Simulation summary

formula  space group  method  result  lab value
YScV2O8  I-4m2  r2SCAN  volumetric mass density 4.02 g/cm3; formation energy with respect to competing phases 17 meV atom⁻¹; E_coh 6.53 eV/atom  -
Zn9Cu2Ac  I4_1/amd, No. 141  r2SCAN  volumetric mass density 8.29 g/cm3; formation energy with respect to competing phases -14 meV atom⁻¹; E_coh 2.31 eV/atom; electronic density of states at the Fermi level N(EF) 0.22 per eV per atom  -
Ni5Ge3  C2/c, No. 15  r2SCAN  volumetric mass density 8.77 g/cm3; formation energy with respect to competing phases -3 meV atom⁻¹; E_coh 4.63 eV/atom; electronic density of states at the Fermi level N(EF) 0.56 per eV per atom  -
Mg2BiO4  Fd-3m, No. 227  r2SCAN  volumetric mass density 6.19 g/cm3; formation energy with respect to competing phases 59 meV atom⁻¹; E_coh 4.55 eV/atom  -
V72Ge23AsN24  Fmm2, No. 42  r2SCAN  volumetric mass density 6.75 g/cm3; formation energy with respect to competing phases 15 meV atom⁻¹; E_coh 5.34 eV/atom; electronic density of states at the Fermi level N(EF) 0.60 per eV per atom  -
Nb4Ta5  Fmmm, No. 69  r2SCAN  volumetric mass density 13.07 g/cm3; formation energy with respect to competing phases 3 meV atom⁻¹; E_coh 7.28 eV/atom; electronic density of states at the Fermi level N(EF) 1.26 per eV per atom  -
Ba2Mg16In  R3m  r2SCAN  volumetric mass density 2.58 g/cm3; formation energy with respect to competing phases 7 meV atom⁻¹; E_coh 1.88 eV/atom; electronic density of states at the Fermi level N(EF) 0.45 per eV per atom  -
CdCu2PbSeS3  Cm, No. 8  r2SCAN  volumetric mass density 5.65 g/cm3; formation energy with respect to competing phases 104 meV atom⁻¹; E_coh 3.29 eV/atom; electronic density of states at the Fermi level N(EF) 0.19 per eV per atom  -
AgPd9Ta2  P4/mmm, No. 123  r2SCAN  volumetric mass density 12.90 g/cm3; formation energy with respect to competing phases -6 meV atom⁻¹; E_coh 5.03 eV/atom; electronic density of states at the Fermi level N(EF) 0.21 per eV per atom  -
MgK2Cl4  I4/mmm, No. 139  r2SCAN+rVV10  volumetric mass density 2.18 g/cm3; formation energy with respect to competing phases 14 meV atom⁻¹; E_coh 3.55 eV/atom  -
Ca2AsO3N  Pnma, No. 62  r2SCAN  volumetric mass density 3.80 g/cm3; formation energy with respect to competing phases 128 meV atom⁻¹; E_coh 4.98 eV/atom  -
Rh3ScFe4Zn4O16  C2/m, No. 12  HSE06  volumetric mass density 5.95 g/cm3; formation energy with respect to competing phases 4 meV atom⁻¹  -
Ga5Pd5Y2  Pmmm, No. 47  r2SCAN  volumetric mass density 8.43 g/cm3; formation energy with respect to competing phases 27 meV atom⁻¹; E_coh 4.38 eV/atom; electronic density of states at the Fermi level N(EF) 0.47 per eV per atom  -
Si3Te4  R-3m, No. 166  r2SCAN+rVV10  volumetric mass density 5.53 g/cm3; formation energy with respect to competing phases 189 meV atom⁻¹; E_coh 3.38 eV/atom; electronic density of states at the Fermi level N(EF) 0.42 per eV per atom  -
Ca4BiO(BO3)3  Cm  r2SCAN+rVV10  volumetric mass density 4.11 g/cm3; formation energy with respect to competing phases 18 meV atom⁻¹; E_coh 6.15 eV/atom  -
Ag8Cu8Hg7MnGe8S32  I-4  r2SCANh  volumetric mass density 5.41 g/cm3; formation energy with respect to competing phases 10 meV atom⁻¹  -
BeZn3Te4  I-42m, No. 121  r2SCAN+rVV10  volumetric mass density 5.59 g/cm3; formation energy with respect to competing phases 6 meV atom⁻¹; E_coh 2.88 eV/atom  -
PbCd7Si8As4P12  P1, No. 1  r2SCANh  volumetric mass density 4.43 g/cm3; formation energy with respect to competing phases 47 meV atom⁻¹  -
Zn2Mg4Ca  I4/mmm, No. 139  r2SCAN  volumetric mass density 2.98 g/cm3; formation energy with respect to competing phases 125 meV atom⁻¹; E_coh 1.71 eV/atom; electronic density of states at the Fermi level N(EF) 0.28 per eV per atom  -
AuNi  P4/nmm, No. 129  r2SCAN  volumetric mass density 15.06 g/cm3; formation energy with respect to competing phases 87 meV atom⁻¹; E_coh 3.95 eV/atom; electronic density of states at the Fermi level N(EF) 0.67 per eV per atom  -
Ga11CoSe30  P1, No. 1  r2SCAN+rVV10  volumetric mass density 5.07 g/cm3; formation energy with respect to competing phases 51 meV atom⁻¹; E_coh 3.27 eV/atom  -
InBiO2  Imma, No. 74  r2SCAN+rVV10  volumetric mass density 8.03 g/cm3; formation energy with respect to competing phases 327 meV atom⁻¹; E_coh 3.87 eV/atom; electronic density of states at the Fermi level N(EF) 0.11 per eV per atom  -
TiPt7Ca8F48  R-3, No. 148  r2SCAN0  volumetric mass density 4.59 g/cm3; formation energy with respect to competing phases 0 meV atom⁻¹  -
sodium niobate  Pnma, No. 62  r2SCAN  volumetric mass density 4.22 g/cm3; formation energy with respect to competing phases 159 meV atom⁻¹; E_coh 5.79 eV/atom  NaNbO3 (perovskite type): density 4.556 g/cm³ (X-ray cell volume)
SnPt2Te3  P-3m1, No. 164  r2SCAN+rVV10  volumetric mass density 10.03 g/cm3; formation energy with respect to competing phases 77 meV atom⁻¹; E_coh 4.30 eV/atom; electronic density of states at the Fermi level N(EF) 0.40 per eV per atom  -
ordered CdTe0.8Se0.2  P3m1, No. 156  r2SCAN+rVV10  volumetric mass density 5.74 g/cm3; formation energy with respect to competing phases 14 meV atom⁻¹; E_coh 2.48 eV/atom  -
Y5Ga2Sb2  Cmce  r2SCAN  volumetric mass density 5.69 g/cm3; formation energy with respect to competing phases -24 meV atom⁻¹; E_coh 4.50 eV/atom; electronic density of states at the Fermi level N(EF) 0.33 per eV per atom  -
FeZr2Ge2  C2/m, No. 12  r2SCAN  volumetric mass density 7.37 g/cm3; formation energy with respect to competing phases 37 meV atom⁻¹; E_coh 5.44 eV/atom; electronic density of states at the Fermi level N(EF) 0.41 per eV per atom  -
indium tantalate  Cmcm, No. 63  r2SCAN  volumetric mass density 6.73 g/cm3; formation energy with respect to competing phases 183 meV atom⁻¹; E_coh 6.07 eV/atom  -
ordered ZnTe0.875Se0.125  P-42m, No. 111  r2SCAN+rVV10  volumetric mass density 5.67 g/cm3; formation energy with respect to competing phases 8 meV atom⁻¹; E_coh 2.67 eV/atom  -
Ba15MoP48  P1  r2SCAN+rVV10  volumetric mass density 3.83 g/cm3; formation energy with respect to competing phases 78 meV atom⁻¹; E_coh 4.02 eV/atom  -
BiTbSe3  R3m, No. 160  r2SCAN+rVV10  volumetric mass density 7.02 g/cm3; formation energy with respect to competing phases 44 meV atom⁻¹  -